Simulation summary

Sr$_{2}$In$_{3}$Sn$_{2}$ [C2/m] by r²SCAN -> resistivity–mean free path product along the worst axis 25.9 ×10⁻¹⁶ Ω m²
La$_{3}$GaO [P4/mmm] by r²SCAN -> resistivity–mean free path product along the worst axis 21.4 ×10⁻¹⁶ Ω m²
Sr$_{2}$Ir$_{4}$SnSb$_{3}$ [P$\bar{4}$m2] by r²SCAN -> resistivity–mean free path product along the worst axis 83.2 ×10⁻¹⁶ Ω m²
Gd$_{3}$NiGa$_{5}$ [P$\bar{6}$2m] by r²SCAN -> resistivity–mean free path product along the worst axis 35.7 ×10⁻¹⁶ Ω m², spin polarization P of the electric current 10 %
Na5IrO6 [C2/m] by r²SCAN -> resistivity–mean free path product along the worst axis 79.0 ×10⁻¹⁶ Ω m², spin polarization P of the electric current 100 %
SrMg$_{5}$Ga$_{2}$ [Immm] by r²SCAN -> resistivity–mean free path product along the worst axis 18.9 ×10⁻¹⁶ Ω m²
RhIr4Al5 [P4/mmm] by r²SCAN -> resistivity–mean free path product along the worst axis 31.7 ×10⁻¹⁶ Ω m²
Pt$_{2}$PdIn [P4/mmm] by r²SCAN -> resistivity–mean free path product along the worst axis 10.5 ×10⁻¹⁶ Ω m²
La$_{4}$SeBr$_{5}$ [C2/m] by r2SCAN+rVV10 -> resistivity–mean free path product along the worst axis 510 ×10⁻¹⁶ Ω m²
Sr$_{2}$CaPd$_{9}$ [R$\bar{3}$m] by r²SCAN -> resistivity–mean free path product along the worst axis 30.4 ×10⁻¹⁶ Ω m²
BaMgZnAl2 [Imm2] by r²SCAN -> resistivity–mean free path product along the worst axis 18.7 ×10⁻¹⁶ Ω m²
Nb$_{3}$V$_{8}$W [P3m1] by r²SCAN -> resistivity–mean free path product along the worst axis 32.3 ×10⁻¹⁶ Ω m²
Sr$_{2}$Ag$_{3}$In$_{4}$Sn [P$\bar{4}$m2] by r²SCAN -> resistivity–mean free path product along the worst axis 27.4 ×10⁻¹⁶ Ω m²
MnN [Pmmn] by r²SCAN -> resistivity–mean free path product along the worst axis 55.7 ×10⁻¹⁶ Ω m²
CaYIrO$_{6}$ [P$\bar{3}$1c] by r²SCAN -> resistivity–mean free path product along the worst axis 78.0 ×10⁻¹⁶ Ω m², spin polarization P of the electric current 100 %
Pd$_{4}$AgBi [C2/m] by r²SCAN -> resistivity–mean free path product along the worst axis 17.1 ×10⁻¹⁶ Ω m²
Rh$_{8}$InSb$_{2}$ [Immm] by r²SCAN -> resistivity–mean free path product along the worst axis 24.1 ×10⁻¹⁶ Ω m²
Mg4PdAg3 [P4/mmm] by r²SCAN -> resistivity–mean free path product along the worst axis 12.3 ×10⁻¹⁶ Ω m²
Zr3Mn7Fe2 [R-3m] by r²SCAN -> resistivity–mean free path product along the worst axis 21.9 ×10⁻¹⁶ Ω m², spin polarization P of the electric current 18 %
Nb$_{12}$IrPt$_{3}$ [Pmmm] by r²SCAN -> resistivity–mean free path product along the worst axis 20.8 ×10⁻¹⁶ Ω m²
YbNi$_{2}$B$_{2}$C [I4/mmm] by r²SCAN -> resistivity–mean free path product along the worst axis 17.2 ×10⁻¹⁶ Ω m²
AcMg$_{2}$Pt [Cmcm] by r²SCAN -> resistivity–mean free path product along the worst axis 42.7 ×10⁻¹⁶ Ω m²
YSc$_{2}$Pt [Immm] by r²SCAN -> resistivity–mean free path product along the worst axis 13.4 ×10⁻¹⁶ Ω m²
VPt9Al2 [P4/mmm] by r²SCAN -> resistivity–mean free path product along the worst axis 17.0 ×10⁻¹⁶ Ω m², spin polarization P of the electric current 3 %